Calculated properties

Crystal	Space group	Functional	Result
Ti3VGa2C2	P3m1, No. 156	r²SCAN	maximum ρλ over the transport axes 35.2 ×10⁻¹⁶ Ω m²
TcO2F	Imma, No. 74	r²SCAN	maximum ρλ over the transport axes 21.8 ×10⁻¹⁶ Ω m²
LaRhBi2	I4/mmm, No. 139	r2SCAN+rVV10	maximum ρλ over the transport axes 37.1 ×10⁻¹⁶ Ω m²; transport spin polarization 18 %
SrPd2Bi	Pna21, No. 33	r²SCAN	maximum ρλ over the transport axes 79.4 ×10⁻¹⁶ Ω m²